As measured, unstrained SiC (3C, F-43m) has a hole mass of 0.45 m_e. We ran r²SCAN on 3C-carborundum ([001]–[110] shear strain: +5.4%) and found that its orientationally averaged effective hole mass (harmonic average) is 0.490 m_0.
When LiCl (Fm-3m) is measured, the shear modulus is 19.26 GPa (rock salt, 295 K, Hill average of measured single-crystal constants, ultrasonic pulse), the Young's modulus is 47.97 GPa (NaCl structure, polycrystal, 298 K, Voigt-Reuss-Hill average of single-crystal constants, from single-crystal elastic constants), the C11 is 49.4 GPa (single crystal, 300 K) and the C12 is 22.23 GPa (NaCl type, single crystal, 299 K). We ran PBE on rock-salt lithium chloride (space group Fm-3m) and found that its orientationally averaged effective hole mass (harmonic average) is 1.186 m_0, its G_VRH is 20.57 GPa, its E_Hill is 50.82 GPa, its stiffness matrix element C11 is 52.45 GPa and its stiffness matrix element C12 is 21.82 GPa.
We ran GLLB-SC on Al1 Ca1 H1 Si1 (space group P3m1) (-3% biaxial (0001) strain at constant perpendicular cell length) and found that its orientationally averaged effective hole mass (harmonic average) is 0.368 m_0.
When strontium monoselenide (SrSe) (space group Fm-3m) (lattice parameters set to BaSe values) is calculated with PBEsol, the orientationally averaged effective hole mass (harmonic average) is 0.444 m_0.